Calculated properties

Formula & System & Functional & Remark & Defect level (+1/0) measured from the valence band edge of monoclinic HfO$_{2}$ [eV] & Defect level (0/-1) measured from the valence band edge of monoclinic HfO$_{2}$ [eV] \\
\hline
interstitial H near the interface of monoclinic HfO2(001) on amorphous SiO2 & 1.5 Å into the amorphous SiO2 from interface 1, bonded to 1 O at charge +1, bonded to 1 Hf + 1 Si at charge -1 & TASK & one site in one model; a metastable level in HSE06; the H stays a proton, with its electrons on the stack's own atoms; the same calculation in HSE06 missed its lab check & 4.93 & 2.23 \\